With HSE06 on r2SCAN geometries, we obtain for an O atom (bonded to 1 In and 3 Zn; 3.32 Å from the defect) at interstitial H (charge +1; as a hydroxyl; nearest metals In at 2.6 Å, In at 2.6 Å, Zn at 2.8 Å, Ga at 3.0 Å and Ga at 3.0 Å) in reduced-density amorphous InGaZnO4 (ρ = 5.53 g cm⁻³) (remark: such values missed their lab check; a learned potential made the glass) a ¹⁷O quadrupole coupling C_Q (eQV_zz/h) of 3.21 MHz.